{"formula": "ilmenite lithium metaniobate", "xc": "r²SCAN", "lattice thermal conductivity along the a axis at 300 K from the Boltzmann transport equation with r2SCAN [W/(m K)]": 3.21, "lattice thermal cond. κ_latt ∥ b (T = 300 K, r2SCAN, Boltzmann eq.) [W/(m K)]": 3.21, "phonon thermal conductivity along the c axis at 300 K from r2SCAN Boltzmann transport calculations [W/(m K)]": 2.36, "phonon mean free path at 50% cumulative lattice thermal conductivity at 300 K (BTE, r2SCAN) [nm]": 8.7, "Tr(κ_L)/3 of the isotopically pure material at 300 K (BTE, r2SCAN functional) [W/(m K)]": 2.93, "four-phonon contribution to the total scattering rate of heat-carrying phonons at 300 K (r2SCAN) [%]": 15.4, "observed": "LiNbO3 (R3c): thermal conductivity = 4.5 W/(m K) (single crystal, in the basal plane, 300 K), thermal conductivity = 4.4 W/(m K) (single crystal, along c, 300 K)"}